Simulation summary

Task: estimate the TM result for B₂AsSb in R3m (+1.6% (0001) biaxial strain).
Answer: calculated bandgap energy 0.65 eV

Task: estimate the SG4 result for MgIrCuGa in F-43m (remark: without LO-TO splitting).
Answer: maximum zone-center phonon frequency (no LO-TO splitting) 322 cm^-1

Task: estimate the r²SCAN result for Mg₂Ni₃As in R3̄m.
Answer: formation energy from the elements -0.37 eV/atom

Q: What does rSCAN give for NbPt in P4/nmm?
A: The volume is 16.5 A^3/atom.